crystal  case  functional  remark  result
the product complex of the gas-phase silylation MoI4 + Si2H6 → Mo(SiH3)I3 + SiH3I  triplet  PW6B95-D3(BJ)//ωB97X-D3(BJ)  not checked against measurements  298 K enthalpy referenced to the isolated reactants 0.9 kJ mol⁻¹
the reaction iPr-amd* → CH3CH(CH3)NCCH3* + CH3CH(CH3)N* on Co/Si-terminated CoSi2(110)  iPr-amd: N,N'-diisopropylacetamidinate  harmonic transition-state theory on rev-vdW-DF2  this method missed its lab check on barriers  log10 of the forward rate constant in s⁻¹ at 200 °C 5.8; log10 of the forward rate constant in s⁻¹ at 300 °C 7.0; log10 of the forward rate constant in s⁻¹ at 400 °C 7.8; log10 of the backward rate constant in site⁻¹ s⁻¹ at 300 °C and unit coverages -3.4